DFT results

r2SCAN meta-GGA predicts that NbC in Fm-3m (in tension along [111], other stresses relaxed) (remark: past the first instability in r2SCAN) has an interatomic distance of the most elongated Nb-C neighbor pair at 27.5% strain in tension of 2.393 Å, an interatomic distance of the most elongated Nb-C neighbor pair at 30% strain in tension of 2.409 Å, an interatomic distance of the most elongated Nb-C neighbor pair at 32.5% strain in tension of 2.423 Å, an interatomic distance of the most elongated Nb-C neighbor pair at 35% strain in tension of 2.438 Å, an interatomic distance of the most elongated Nb-C neighbor pair at 37.5% strain in tension of 2.453 Å and an interatomic distance of the most elongated Nb-C neighbor pair at 40% strain in tension of 2.465 Å.